First-principles data

Task: estimate the r2SCAN with spin–orbit coupling result for K3AsO3Se [P2_1/m, No. 11].
Answer: energy separation of the spin-split valence bands 0.00 meV, VB spin-splitting coefficient α 0.00 eV Å, spin-orbit-induced spin splitting in the conduction band 0.00 meV and CB spin-splitting coefficient α 0.00 eV Å

Task: estimate the r2SCAN with spin–orbit coupling result for K2AgP [Cmcm, No. 63].
Answer: energy separation of the spin-split valence bands 0.00 meV, VB spin-splitting coefficient α 0.00 eV Å, spin-orbit-induced spin splitting in the conduction band 0.00 meV and CB spin-splitting coefficient α 0.00 eV Å